Calculated properties

At the r2SCAN with HSE06 band edges level, the amorphous Al<sub>2</sub>O<sub>3</sub>–crystalline TlZr interface (remark: a learned potential made the glass; doubtful) shows a Schottky barrier height for holes of 4.682 eV.
At the r2SCAN+rVV10 with HSE06 band edges level, I4/mmm WSi2(110) on P63/mmc BN(0001) (remark: this method failed a lab check: a barrier's change between two metals on one substrate) shows a Schottky barrier height for electrons of 2.58 eV and a Schottky barrier height for holes of 2.94 eV.